DFT results

Cl:Si$_{0.5}$Ge$_{0.5}$(100)-2×1 with one terminal Cl on each of the two atoms of every dimer, one impact of a neutral 50 eV Ar atom, incident at 55° from the normal, on a line that passes 1.64 Å from Cl 2.0 Å above the top and 1.44 Å from Cl 1.9 Å above the top, slab at 0 K by r2SCAN molecular dynamics (remark: one trajectory, not a mean) => largest depth attained by Ar along the inward normal from the uppermost host atom (negative above it) -2.70 Å, shortest distance reached between the projectile and any chlorine atom 1.70 Å, shortest distance reached between the projectile and any germanium atom 2.99 Å, shortest distance reached between the projectile and any silicon atom 2.85 Å, highest single-atom silicon recoil energy in the target 0.81 eV, highest single-atom germanium recoil energy in the target 2.23 eV